Task: estimate the r²SCAN+U+rVV10 result for MnFe₂I₆Br₂ [No. 147].
Answer: mean Bader atomic volume of manganese 13.6 Å³, mean Bader atomic volume of iron 13.9 Å³, mean Bader atomic volume of iodine 45.6 Å³ and mean Bader atomic volume of bromine 41.7 Å³

Task: estimate the DFT-r2SCAN result for Hf₂MoSn [No. 123].
Answer: reflection dip wavelength λ_dip 520 nm and reflectance at the dip 50 %

Task: estimate the DFT-r2SCAN result for 57Fe Mössbauer spectroscopy of high-pressure orthorhombic FeP₄.
Answer: chemical isomer shift of Fe relative to metallic α-iron 0.06 mm/s, quadrupole splitting ΔEQ of Fe -0.61 mm/s, principal component of the electric field gradient at the iron site -3.26 ×10²¹ V/m² and electric field gradient asymmetry η at the iron nucleus 0.93

Task: estimate the r²SCAN shifted to the HSE06 gap result for BiAsO₄ [No. 88].
Answer: index of refraction at 589 nm for light polarized perpendicular to the c-axis 2.22 and refractive index along the c axis at 589 nm 2.20
When BiAsO4 (I41/a) is measured, the refractive index is 2.2 (β, at 589 nm, only one index listed).

Task: estimate the DFT-r2SCAN result for Zr₂MoFe₃ [No. 166].
Answer: magnetic moment 0.00 Bohr magnetons per atom

Q: What does DFT-r2SCAN give for AgPdSn₂F₁₁ [No. 12]?
A: The principal component of the electric field gradient at the silver site is 6.44 ×10²¹ V/m², the electric field gradient asymmetry η at the silver nucleus is 0.68, the principal component of the electric field gradient at the tin site is -10.6 ×10²¹ V/m² and the electric field gradient asymmetry η at the tin nucleus is 0.79.

Q: What does DFT-r2SCAN give for La₂YPdPt₂Sn₃ [No. 38]?
A: The mean Bader charge on lanthanum atoms is 1.51 e, the mean Bader charge on yttrium atoms is 1.75 e, the mean Bader charge on palladium atoms is -1.01 e, the mean Bader charge on platinum atoms is -1.66 e and the mean Bader charge on tin atoms is -0.15 e.

Q: What does DFT-HSE06 give for BiMnInO₆ [No. 163]?
A: The size of the largest magnetic moment inside any manganese atomic sphere is 2.62 Bohr magnetons.

Task: estimate the r²SCAN+rVV10 result for NaSnSb [P63mc].
Answer: DOS at EF with SOC 0.03 per eV per atom

Q: What does DFT-r2SCAN give for TaNb₆Rh [No. 38]?
A: The partial DOS of Ta 5d states at EF per eV and Ta atom is 0.56, the partial DOS of Nb 4d states at EF per eV and Nb atom is 0.62 and the partial DOS of Rh 4d states at EF per eV and Rh atom is 0.27.

Q: What does DFT-r2SCAN give for LiOsF6 [R-3]?
A: The max. atomic-sphere spin moment ms is 1.41 Bohr magnetons.

Task: estimate the DFT-r2SCAN result for Rh₂Pt₅Cu₂ [No. 12].
Answer: first-neighbor distance r(Pt–Cu) 2.64 angstrom and first-neighbor distance r(Rh–Cu) 2.66 angstrom

Q: What does DFT-HSE06 give for Ba₆Co₇F₂₆ [No. 8]?
A: The calculated Eg is 4.76 eV.

Q: What does DFT-r2SCAN give for YCuSeS [No. 156]?
A: The principal component of the electric field gradient at the selenium site is -10.1 ×10²¹ V/m², the electric field gradient asymmetry η at the selenium nucleus is 0.00, the principal component of the electric field gradient at the sulfur site is 3.49 ×10²¹ V/m², the electric field gradient asymmetry η at the sulfur nucleus is 0.00, the magnitude of CQ(S) is 5.85 MHz and the highest nuclear quadrupole resonance frequency of sulfur is 2.93 MHz.

Task: estimate the DFT-r2SCAN result for CrRhP [No. 62] (remark: metallic, and in good metals electrons carry most of the heat).
Answer: Pugh's ratio B/G 1.97, longitudinal sound velocity vL 6.29 km/s, transverse wave speed cT 3.46 km/s, mean acoustic wave velocity 3.86 km/s, Debye temp. 483 K and glass limit of κ_lat 1.3 W m-1 K-1

Task: estimate the r²SCAN+rVV10 shifted to the HSE06 gap result for Rb₃La₂YSe₆ [No. 12].
Answer: refractive index extrapolated to infinite wavelength 2.23, high-frequency relative permittivity 4.98, n at 589 nm 2.37, Δn(λ → ∞) 0.111, Δn(589 nm) 0.149 and Vd 11